Calculated properties

With DFT (r2SCAN), we obtain for monoclinic BaCuN (C2/c) a Re(ε) at 633 nm of 8.0 and an imaginary part of the relative permittivity at 633 nm of 6.8.
Calculations on tetragonal La<sub>2</sub>MgPd<sub>4</sub>Sn<sub>3</sub> (P-4m2) with DFT (r2SCAN) yield a cell volume per atom of 22.5 Å3/atom.
With DFT (r2SCAN), we obtain for tetragonal BaPdZn<sub>2</sub>Ga (P4/mmm) a N_5d(E<sub>F</sub>) of Ba in states/(eV·Ba atom) of 1.53, a N_4d(E<sub>F</sub>) of Pd in states/(eV·Pd atom) of 0.23, a N_3d(E<sub>F</sub>) of Zn in states/(eV·Zn atom) of 0.009, a N_4s(E<sub>F</sub>) of Ga in states/(eV·Ga atom) of 0.028 and a N_4p(E<sub>F</sub>) of Ga in states/(eV·Ga atom) of 0.64.
With r2SCAN+U+rVV10, we obtain for tetragonal Cs<sub>2</sub>AgNiCl<sub>6</sub> (I4/mmm) a d<sub>NN</sub>(Ni–Cl) of 2.31 Å, a d<sub>NN</sub>(Ag–Cl) of 2.50 Å and a d<sub>NN</sub>(Cs–Cl) of 3.52 Å.
With DFT (r2SCAN), we obtain for BaNiSnGe2 (I4mm) an enthalpy of formation of -0.43 eV atom⁻¹.
Calculations on Pd2InGa5 (Immm) with DFT (r2SCAN) yield an enthalpy of formation of -0.29 eV atom⁻¹.
Calculations on orthorhombic Cs<sub>3</sub>AgO<sub>2</sub> (Pnnm) with r2SCAN+rVV10 yield a ΔE(VB1–VB2) of 0.00 eV.
With DFT (r2SCAN), we obtain for orthorhombic Sr<sub>4</sub>Pd<sub>3</sub>Zn (Pmm2) a d<sub>NN</sub>(Pd–Zn) of 2.58 Å, a NN Pd–Pd separation of 2.81 Å and a d<sub>NN</sub>(Sr–Pd) of 3.15 Å.
Calculations on orthorhombic ordered In<sub>0.5</sub>Ga<sub>0.5</sub>N (Pmc2<sub>1</sub>) with DFT (r2SCAN) yield an effective mass of electrons of 0.11 m0.
Calculations on Ba2UVO6 (R-3m) with r2SCAN+U yield a per-atom electron population of the occupied Ba(5p) states of 5.9, an occupied Ba 5p band center relative to the valence band maximum of -12.65 eV, a per-atom electron population of the occupied U(6d) states of 1.7, an occupied U 6d band center relative to the valence band maximum of -4.64 eV, a per-atom electron population of the occupied U(5f) states of 2.6 and an occupied U 5f band center relative to the valence band maximum of -2.44 eV.
Calculations on Rb3Ce2TbS6 (C2/m) with r2SCAN+rVV10 yield a conduction-band density-of-states effective mass of 1.2 m0, an effective density of states at the conduction band edge at 300 K of 3.4e+19 per cm³, an energy of the next same-spin conduction band above the lowest conduction band of 0.09 eV, a ΔE from CBM to opposite-spin CBM of 0.11 eV, a valence band DOS mass of 14 m0 and a valence band effective density of states N<sub>v</sub> at 300 K of 1.3e+21 per cm³.
With r2SCAN+rVV10, we obtain for cubic K<sub>2</sub>HgPo (Fm-3m) a conduction-band density-of-states effective mass of 0.87 m0, an effective density of states at the conduction band edge at 300 K of 2e+19 per cm³, an energy separation between the two lowest conduction bands of 0.67 eV, a m<sub>h</sub>* of 0.63 m0, a valence band DOS mass of 1.9 m0 and a valence band effective density of states N<sub>v</sub> at 300 K of 6.8e+19 per cm³.